Calculated properties

| formula | symmetry | functional | Hill shear modulus [GPa] | aggregate Young's modulus Y (VRH) [GPa] | C$_{11}$ [GPa] | C$_{12}$ [GPa] | C$_{44}$ [GPa] |
|---|---|---|---|---|---|---|---|
| cubic CsN$_2$P | Fd$\bar{3}$m | r2SCAN meta-GGA | 138.5 | 330.6 | 300.8 | 119.3 | 183.9 |